DFT results

Task: estimate the PBEsol result for randomly placed interstitial B atoms in Co (cobalt metal) (P63/mmc) (3.1 per 100 lattice sites, begun with parallel moments).
Answer: minimum B–B nearest-neighbor distance 3.26 Å, d_min(B–Co) 1.86 Å and minimum Co–Co nearest-neighbor distance 2.27 Å